First-principles data

Q: What does DFT-HSE06 give for Sb2ScAlO6 [R3m]?
A: The c44 is 26.30 GPa, the excess enthalpy over a mechanical mixture of R3m SbAlO₃ and R3m SbScO₃ is 16.62 meV/atom, the ν_H is 0.310, the speed of sound (longitudinal, polycrystalline) is 5.436 km s⁻¹, the transverse acoustic velocity v_T in polycrystalline form is 2.855 km s⁻¹ and the Debye temperature Θ_D from the average sound velocity is 403.9 K.